Simulation summary

With GFN1-xTB (tight binding), we obtain for Ge3Si (space group P63mc) a volume of 23.7 Å³/atom.
Calculations on TiSn2Se6 (space group P-3m1) with rev-vdW-DF2 (remark: doubtful: it includes the strain energy of another functional's geometry) yield a formation energy of -0.57 eV/atom.
Calculations on NaPbAs (space group P4/nmm) with PBEsol yield a volume of 29.6 Å³/atom.
With PBEsol, we obtain for ZrTa6C7 (space group R-3m) (+1.5% biaxial strain in the (0001) plane) a strain normal to the (0001) plane of -1.042 %.
With LDA, we obtain for Ge2SbGaTe5 (space group P3m1) (+0.8% biaxial strain in the (0001) plane) a density of states within about 0.2 eV of the Fermi level of 0.265 states/eV per atom, an energy relative to the unstrained cell of 0.639 meV/atom and a mean in-plane stress, positive in tension of 0.567 GPa.
With PBEsol, we obtain for In5Ga3Te8 (space group C2) (-0.8% biaxial strain in the (100) plane) a lattice constant a of 11.61 Å, a lattice constant b of 6.905 Å, a lattice constant c of 11.57 Å, a density of 6.459 g/cm³, a mean distance to the nearest neighbour of 2.805 Å and a shortest distance from In to its first shell of neighbours of 2.801 Å.
Calculations on Ca2AuN (space group Fm-3m) (at 10 GPa) with WC (remark: doubtful: the gap is so narrow that the bands may be inverted) yield a mean electron effective mass of 0.12 m_e.
Calculations on SnSiO4 (space group C222_1) with PBEsol yield a formation energy of -2.12 eV/atom.
With PBE, we obtain for TiWO5 (space group Amm2) (+1.5% biaxial strain in the (100) plane) a density of states within about 0.2 eV of the Fermi level of 0.071 states/eV per atom, an energy relative to the unstrained cell of 7.780 meV/atom and a mean in-plane stress, positive in tension of 6.425 GPa.
In experiments on HfN (cubic, Fm-3m), the formation enthalpy is -88.24 kcal/mol. With RPBE, we obtain for HfN (space group F-43m) (remark: doubtful: it includes the strain energy of another functional's geometry) a formation energy of -1.52 eV/atom.
With PBE, we obtain for Fe2Co4TlGa (space group R-3m) a largest spin moment on one atom of 2.794 μB.
Calculations on Al3N2Sb (space group P3m1) with PBE yield a density of states within about 0.2 eV of the Fermi level of 0.202 states/eV per atom, a Drude plasma energy (mean over directions) of 5.484 eV, a Drude plasma energy (in the basal plane) of 6.686 eV, a resistivity times mean free path, ρλ (mean over directions) of 20.15 10⁻¹⁶ Ω m² and a resistivity times mean free path, ρλ (in the basal plane) of 14.06 10⁻¹⁶ Ω m².